Computed values

## cesium tin bismuth antimonide CsSn₃BiSb₂ (space group Pnma, No. 62)
HSE results
magnetic moment per atom: 0.00 μ_B/atom

## V₆ON₅ (space group P6̄2m, No. 189)
GGA-PBEsol results
ΔE_f: -1.49 eV per atom

## Na2ZnPbSn4 (space group P1)
r²SCAN results
G: 19 GPa
Young's modulus of elasticity: 49 GPa

## cesium barium chromium nitride CsBaCrN₃ (space group Cmce, No. 64), (010) surface, no spin
r²SCAN results
IP: 2.05 eV

## sodium gadolinium yttrium selenide Na₂GdYSe₄ (space group R3̄m, No. 166)
r²SCAN results
ΔE_f: -1.98 eV per atom

## Sm2CuFeO6 (space group P21/c)
r2SCAN+U results
G: 82 GPa
Young's modulus of elasticity: 215 GPa

## antiperovskite Sr₃GeO (space group Pnma, No. 62)
r²SCAN results
bulk modulus B: 49 GPa

## magnesium titanium sulfide MgTi₄S₇ (space group P3̄m1, No. 164)
r2SCAN+rVV10 results
bulk modulus B: 50 GPa

## ordered Sn₀.₁₂₅Ge₀.₈₇₅B₃(130) (space group Cm, No. 8)
r²SCAN results
remark: may be polar
specific surface energy: 2.10 J/m^2

## Se5S (space group C2), temperature: 300
r2SCAN+rVV10 results
largest principal value of the r2SCAN BTE lattice thermal conductivity tensor at room temperature: 2.97 W/(m K)
isotopically pure average lattice thermal conductivity at room temperature (r2SCAN, BTE): 1.50 W/(m K)
r2SCAN BTE 4ph share of heat-carrying phonon scattering at room temperature: 10.0 %
Λ_50 at room temperature (phonon BTE, r2SCAN): 10.2 nm
r2SCAN phonon thermal conductivity in the a direction at room temperature from Boltzmann transport theory: 0.80 W/(m K)
phonon thermal conductivity along b at room temperature from r²SCAN Boltzmann transport calculations: 0.70 W/(m K)

## GeTe (space group Pnma, No. 62)
r2SCAN+rVV10 results
mass density: 5.86 g/cc
cohesive energy per atom: 3.29 eV per atom
observed: GeTe (R3m): density 6.14 g/cm³, cohesive energy 3.05 eV per atom (heats of formation)

## cadmium vanadium oxide CdVO₃ (space group Cmcm, No. 63)
r2SCAN+U results
bulk modulus B: 108 GPa

## nickel manganese oxide NiMnO₃ (space group R3c, No. 161)
Boltzmann equation in r2SCAN+U results
remark: without scattering by spins
κ_L,max/κ_L,min at room temperature from the r²SCAN+U phonon BTE: 1.09
smallest principal value of the lattice thermal conductivity tensor at room temperature from the Boltzmann transport equation with r²SCAN+U: 25.99 W/(m K)
r2SCAN+U direction-averaged lattice thermal conductivity κ_L at room temperature: 26.7 W/(m K)

## calcium nickel fluoride CaNiF₅ (space group C2/c, No. 15)
r2SCAN+U results
magnetic moment per atom: 0.00 μ_B/atom

## β-MnO₂
r²SCAN results
bulk modulus B: 256 GPa
observed: bulk modulus 260 GPa (pyrolusite, isothermal)

## CuInSeS (space group I212121)
Boltzmann equation in the hybrid HSE06 results
proportion of κ_lat carried by interband phonon tunnelling at room temperature in HSE06: 2.00 %
lattice thermal conductivity anisotropy ratio κ_max/κ_min at room temperature (BTE, HSE06): 1.06
phonon thermal conductivity κ_ph in the direction where it is lowest, from the Boltzmann equation with HSE06 at room temperature: 5.46 W/(m K)
mean relative phonon linewidth at room temperature (HSE06): 2.9 %
average κ_L at room temperature (HSE06, BTE): 5.59 W/(m K)

## titanium copper boride Ti₂CuB₃ (space group Cmcm, No. 63)
a learned potential, Reuss's bound at 300 K, on a structure that the potential relaxed and DFT didn't results
Reuss bulk modulus at room temperature from a machine-learning interatomic potential: 206.1 GPa

## AlBeAsSe (space group R3m, No. 160)
r2SCAN+rVV10 results
magnetic moment per atom: 0.00 μ_B/atom

## potassium thallium phosphide K₂TlP₇ (space group Cc, No. 9)
r2SCAN+rVV10 results
volume per atom: 26.6 Å^3/atom

## magnesium iridium oxide MgIrO₃ (space group R3̄, No. 148)
r²SCAN results
magnetic moment per atom: 0.20 μ_B/atom

## indium tin molybdenum sulfide In₂SnMoS₂ (space group R3̄m, No. 166)
r2SCAN+rVV10 results
mass density: 6.35 g/cc
energy above the convex hull of competing phases: 39 meV/atom
cohesive energy per atom: 3.95 eV per atom
N(E_F): 0.35 per eV per atom

## Si₂B₃O₆N (space group R32, No. 155)
r²SCAN results
calculated minimum direct band gap: 6.15 eV

## ordered Cd₀.₅Zn₀.₅Sb (space group P2₁/c, No. 14)
r²SCAN results
lattice thermal conductivity along [001] at room temperature obtained by solving the BTE with r2SCAN force constants: 1.20 W/(m K)

## KAsS2 (space group Cc)
r²SCAN results
ion-clamped dielectric constant (r²SCAN): 4.36